Computed values

Crystal & Symmetry & Theory & Remark & ΔH$_{mix}$ relative to La$_{3}$BiO$_{6}$ (R$\bar{3}$) and La$_{3}$AsO$_{6}$ (R$\bar{3}$) [meV atom⁻¹] \\
\hline
AsBiLa$_{6}$O$_{12}$ & R$\bar{3}$ & SevenNet-l3i5 (machine-learned potential) & doubtful: the cell and its end members may not have kept one structure & -20.89 \\